First-principles data

At the r2SCAN meta-GGA level, Cs3RbTeSSe4 [Cm] shows an orientationally averaged effective hole mass (harmonic average) of 2.398 m_e and a mixing energy relative to Rb4TeSSe4 and Cs4TeSSe4 in the Cm structure of 7.606 meV/atom. At the GGA-PBEsol level, Na3Ba2SrAsSb2 [Amm2] shows an orientationally averaged effective hole mass (harmonic average) of 0.235 m_e and a mixing energy relative to Na3Ba3AsSb2 and Na3Sr3AsSb2 in the P-62m structure of 1.089 meV/atom. According to rev-vdW-DF2, InGaS3 [Cmc21] has an orientationally averaged effective hole mass (harmonic average) of 0.767 m_e. At the r2SCAN meta-GGA level, Ga2Al3PAs4 [Imm2] shows an orientationally averaged effective hole mass (harmonic average) of 0.232 m_e.